[hybrid DFT (HSE06)] BeSiSb2 [No. 122], B(Si), on 1 of 8 sublattice sites: computed largest energy gap near the Fermi level = 0.838 eV, computed HOMO-LUMO energy gap ΔEHL = 0.000 eV
[DFT-PBEsol] half-Heusler TiIrAs [F-43m]: heat of formation = -0.84 eV atom⁻¹
[DFT-PBEsol] Te2SeO7, Bi(Te) in a sheet, on 1 of 8 sublattice sites (remark: doubtful): electron affinity (EA) = 7.34 eV
[DFT-PBEsol] Y2C [No. 227]: heat of formation = -0.32 eV atom⁻¹